DFT results

1. Ba$_4$Zn$_2$O (barium zinc oxide) (P4/nmm), (001) facet: r²SCAN (remark: on the first side of (001), with the saddle 0.41 eV below the gas) barrier to splitting gaseous NH3 in r2SCAN 0.00 eV
2. CaHgF$_4$ (calcium mercury fluoride) (P4/mmm), (100) facet: r2SCAN+rVV10 surface energy 0.69 J/m²
3. Ba$_2$Y$_2$O$_5$ (barium yttrium oxide) (Pbam): r²SCAN energy of formation -3.35 eV per atom
4. PrFeGe$_2$ (praseodymium iron germanide) (P$\bar{1}$), ($\bar{1}$11) facet: r²SCAN work function 3.98 eV
5. BaAl2Te4 (Cccm): r2SCAN+rVV10 density 4.72 g/cm³, energy above competing phases -68 meV/atom, cohesive energy 3.88 eV/atom
6. manganese tetraboride (Pnnm): r²SCAN density 4.52 g/cm³, energy above competing phases -31 meV/atom, cohesive energy 5.81 eV/atom, states at Fermi level 0.05 per eV per atom [experiment: MnB4 (C2/m): density 4.45 g/cm³ (X-ray density)]
7. RbTl3V2O7 (P3m1), N on O's site: r2SCAN, against HSE06's band edges dopant acceptor level above the valence-band top 0.75 eV, defect's deepest level, from the nearer band edge 0.75 eV
8. NaTaSiO5 (C2/c): r²SCAN shear modulus 63 GPa, Young's modulus 158 GPa
9. TiNi2Rh (P4/mmm): r²SCAN energy of formation -0.56 eV per atom
10. MgNi14In4SbN4 (P21/m): revTPSS density 8.68 g/cm³, states at Fermi level 0.37 per eV per atom
11. Ca3Mg3Te2O12 (P1): r2SCAN+U, scaled to measurement energy of Mn²⁺'s emission from r2SCAN+U 2.03 eV
12. Hf2TaAlC2 (P63/mmc), (20-21) surface: r²SCAN surface energy 2.18 J/m²
13. LiIr$_2$Sn$_2$Ge$_2$ (lithium iridium tin germanide) (Cmce): r²SCAN density 10.81 g/cm³, energy above competing phases 101 meV/atom, cohesive energy 4.55 eV/atom, states at Fermi level 0.24 per eV per atom
14. GaAlN$_2$ (gallium aluminum nitride) (Cmmm): r²SCAN bulk modulus 192 GPa
15. LaYO$_2$ (lanthanum yttrium oxide) (R$\bar{3}$m): GGA-PBEsol bulk modulus 104 GPa
16. Na$_2$Mo$_3$Se$_4$ (sodium molybdenum selenide) (P$\bar{1}$): r²SCAN density 5.67 g/cm³, energy above competing phases 69 meV/atom, cohesive energy 4.03 eV/atom
17. Ta$_{11}$W$_5$Sn intermetallic (P4/nmm), treated as non-magnetic: r2SCAN+rVV10 energy of formation -0.04 eV per atom
18. As$_2$O$_7$W (P2$_1$3): r2SCAN+U shear modulus 25 GPa, Young's modulus 66 GPa
19. H$_2$O$_5$Zr$_2$ (P2$_1$/c): r²SCAN volume 9.9 Å³ per atom
20. BBrS (Pca2$_1$), (100) facet: r2SCAN+rVV10 surface energy 0.23 J/m²
21. Nb$_4$Pt$_4$In$_3$Ga intermetallic (I$\bar{4}$2m), (101) facet: r2SCAN+rVV10 surface energy 2.20 J/m²
22. In$_3$GaSe$_3$ (indium gallium selenide) (Pnnm): HSE energy of formation -0.52 eV per atom
23. Ba$_6$Mo$_3$Nd$_2$O$_{18}$Y (C2/m): r2SCAN+U (remark: 4f moments left out) net moment 0.00 μB per atom
24. Hf$_2$W$_3$Ru intermetallic (R$\bar{3}$m), (20$\bar{2}$5) facet: r²SCAN work function 3.94 eV